Q: What does r2SCAN meta-GGA give for a neutral Al vacancy (V_Al) in HfAl8C7 (space group No. 166)?
A: The total magnetic moment change ΔM upon vacancy formation is 1.19 μ_B.

Task: estimate the r2SCAN meta-GGA result for TlMg4Te30O65 (space group No. 1).
Answer: total magnetic moment per atom 0.00 μ_B/atom